We ran DFT-HSE06 on the strontium–lanthanum complex (Sr_Hf–La_Hf) in baddeleyite-type hafnium oxide (remark: the host may rearrange around La_Hf–Sr_Hf(-1); the host may rearrange around Sr_Hf(0)) and found that its binding energy ((La_Hf–Sr_Hf)[−] from La_Hf[−] + Sr_Hf[0], positive = bound) is 0.55 eV.